GdCuO2 (R-3m) by DFT-PBEsol → formation enthalpy -2.34 eV per atom
Ga12Te3Se3S4 (#10) by vdW-DF2 (remark: doubtful: it includes the strain energy of another functional's geometry) → formation enthalpy -0.21 eV per atom
La8GeSe4S3 (#166) by PBEsol+D3(BJ) (remark: doubtful: it includes the strain energy of another functional's geometry) → formation enthalpy -2.00 eV per atom
Ta11TiSn2Pb2 (#5) by DFT-r2SCAN → formation enthalpy 0.04 eV per atom
HfTi2Te4Se2 (#15) by HSE06+D3(BJ) (remark: doubtful: it includes the strain energy of another functional's geometry) → formation enthalpy -1.00 eV per atom
Hg2ZnCdS4 (#8) by DFT-PBEsol → formation enthalpy -0.43 eV per atom
Hf2Ta2V3C7 (#166) by optB86b-vdW (remark: doubtful: it includes the strain energy of another functional's geometry) → formation enthalpy -0.68 eV per atom
BiSb3Te6 (Imm2) by DFT-PBEsol → formation enthalpy -0.02 eV per atom
Pt4Pd4Bi (#139) by DFT-PBEsol → formation enthalpy -0.11 eV per atom
Nb2V3Al (#194) by SG4 (remark: doubtful: it includes the strain energy of another functional's geometry) → formation enthalpy -0.14 eV per atom
RbNa2As (#59) by DFT-PBEsol → formation enthalpy -0.36 eV per atom
TiNbNi (#46) by optB86b-vdW (remark: doubtful: it includes the strain energy of another functional's geometry) → formation enthalpy -0.25 eV per atom